DFT results

fluorinated (001) surface of monoclinic HfO₂ with a bridging F coverage of 7.6 nm⁻², surface O atom (bonded to 2 Hf, and to Mo of the adsorbate; 0.1 Å above the adsorbate-free surface's top heavy atom) beside reacted MoF6 (split into F5Mo (on Hf and O) and F (on Hf)), coverage 0.95 per nm²; HSE06 ΔSCF on r2SCAN+rVV10 geometries (remark: its lab check passed, but had no case like this; one of several forms of this termination; the surface is metastable, as it has a lower form; other products may be lower); O 1s binding energy (referenced to the vacuum level of the adsorbate-free surface, calibrated to one measured line) 538.06 eV; ΔEB(O 1s) relative to the substrate line 1.58 eV
(101) face of alpha-cristobalite SiO₂ carrying 4.9 hydroxyls per square nanometre as single silanols, O atom (in Cl2HOV; bonded to H and V; accepting an H bond from O) of the adsorbed product of the step O-VCl3* + H2O + H2O → O-VCl2(OH)* + HCl + H2O (earlier: VCl4 binds at O-H and loses Cl as HCl), coverage 0.61 per nm²; PBEsol ΔSCF on r2SCAN+rVV10 geometries (remark: its lab check passed, but had no case like this; the product may have lower forms); O 1s binding energy (referenced to the vacuum level of the adsorbate-free surface, calibrated to one measured line) 537.92 eV; ΔEB(O 1s) relative to the substrate line -0.02 eV